Task: estimate the r2SCAN+rVV10 result for Cs3Nb2OCl10 (I4/mmm).
Answer: volume 30.3 Å³ per atom

Task: estimate the r2SCAN result for Fe5Co (P4/mmm).
Answer: volume 11.6 Å³ per atom

Q: What does r2SCAN give for In12Sn3Sb (P4/mmm)?
A: The volume is 26.9 Å³ per atom.

Q: What does r2SCAN+rVV10 give for Rb3AuI2 (Immm)?
A: The volume is 46.0 Å³ per atom.